Computed values

Q: What does DFT (PBEsol) give for LaPdGa (space group P-6m2)?
A: The DOS within ~0.4 eV of E_F is 0.781 states/eV per atom, the G_H is 15.44 GPa, the Hill-averaged Young's modulus is 43.49 GPa, the C11 is 127.3 GPa, the C12 is 108.5 GPa and the C13 is 63.46 GPa.

Q: What does DFT (PBEsol) give for a neutral Sc vacancy (site 2 of 3) in Sc5TiAs6 (space group C2/m) (36-atom supercell)?
A: The DOS within ~0.4 eV of E_F is 0.271 states/eV per atom.

Task: estimate the BEEF-vdW result for a substitutional Zn impurity in face-centered cubic Rh (1 out of 27).
Answer: DOS within ~0.4 eV of E_F 1.559 states/eV per atom

Task: estimate the HSE06 hybrid DFT result for a neutral C interstitial in Ta2Pt9Al (space group P4/mmm) (24-atom cell).
Answer: DOS within ~0.4 eV of E_F 0.318 states/eV per atom

Task: estimate the r2SCAN meta-GGA result for a neutral Cu antisite on the Al site in Cu4Al3 (space group R-3) (28-atom supercell).
Answer: DOS within ~0.4 eV of E_F 0.176 states/eV per atom

Task: estimate the r²SCAN+SOC result for F substituting for N in V3Ga2N (space group P4132) (1 in 4).
Answer: DOS within ~0.4 eV of E_F 0.637 states/eV per atom

Task: estimate the r²SCAN+SOC result for a neutral Ag antisite on the Pd site (site 1 of 4) in ScPd9Ag2 (space group P4/mmm) (24-atom supercell).
Answer: DOS within ~0.4 eV of E_F 0.726 states/eV per atom

Task: estimate the r2SCAN meta-GGA result for Ca2CoNiN2 (space group Pmmm) (remark: doubtful: the cells may be in different spin or electronic states, so their differences needn't come from the stated change).
Answer: DOS within ~0.4 eV of E_F 0.541 states/eV per atom

Task: estimate the HSE06 hybrid DFT result for a neutral Zr vacancy in ScZr2Al (space group P4/mmm) (32-atom cell).
Answer: DOS within ~0.4 eV of E_F 0.853 states/eV per atom

Task: estimate the r²SCAN+SOC result for an O substitutional on F in PtAgF6 (space group R-3) (1 out of 24).
Answer: DOS within ~0.4 eV of E_F 0.600 states/eV per atom

Q: What does HSE12s give for BaSrPdAl (space group R3m)?
A: The DOS within ~0.4 eV of E_F is 0.789 states/eV per atom.

Task: estimate the DFT (PBEsol) result for HfRhSn (space group P-62c).
Answer: DOS within ~0.4 eV of E_F 0.364 states/eV per atom

Q: What does HSE06+D3(BJ) give for a neutral Pt vacancy in ZrTa2Pt2Se10 (space group P-3m1) (45-atom cell)?
A: The DOS within ~0.4 eV of E_F is 0.257 states/eV per atom.

Q: What does DFT (PBEsol) give for Ta3Mo (space group Immm)?
A: The DOS within ~0.4 eV of E_F is 0.939 states/eV per atom.

Q: What does DFT-LDA give for a neutral Sr-on-Mg antisite (5-fold site) in Sr2Mg3GaSn4 (space group P-4m2) (30-atom cell)?
A: The DOS within ~0.4 eV of E_F is 0.307 states/eV per atom.

Q: What does r2SCAN meta-GGA give for the neutral Ge self-interstitial in Sr2IrPt3Ge4 (space group P-4m2) (30-atom supercell)?
A: The DOS within ~0.4 eV of E_F is 0.399 states/eV per atom.

Q: What does vdW-DF-cx give for a Cd substitutional on Al (next to 10 Al and 3 Co) in Co2Al5 (space group P63/mmc) (1 out of 20)?
A: The DOS within ~0.4 eV of E_F is 0.371 states/eV per atom.

Task: estimate the rVV10 result for a neutral Ru vacancy in Ru2Cl5I (space group Amm2) (32-atom supercell).
Answer: DOS within ~0.4 eV of E_F 0.864 states/eV per atom

Q: What does r²SCAN+rVV10 give for Sn2Ge3C (space group Cm)?
A: The DOS within ~0.4 eV of E_F is 0.139 states/eV per atom.

Task: estimate the DFT (PBEsol) result for a Sn substitutional on Ga in GaBSb2 (space group R3m) (Sn doping level: 14.3%).
Answer: DOS within ~0.4 eV of E_F 0.240 states/eV per atom

Q: What does r2SCAN meta-GGA give for a neutral H interstitial in V3AlC2 (space group P63/mmc) (48-atom cell)?
A: The DOS within ~0.4 eV of E_F is 0.485 states/eV per atom.

Q: What does DFT (PBEsol) give for a neutral Si antisite on the Co site in Y2RuCoSi2 (space group P-4m2) (24-atom supercell)?
A: The DOS within ~0.4 eV of E_F is 0.668 states/eV per atom.

Task: estimate the r2SCAN meta-GGA result for a neutral Y vacancy (next to 4 Se and 2 Si) in Y2SiSe (space group P4/mmm) (32-atom supercell).
Answer: DOS within ~0.4 eV of E_F 0.328 states/eV per atom

Q: What does HISS give for a neutral Si vacancy (site 3 of 3) in Co2Ni2Si3Ge5 (space group Cm) (36-atom supercell)?
A: The DOS within ~0.4 eV of E_F is 0.221 states/eV per atom.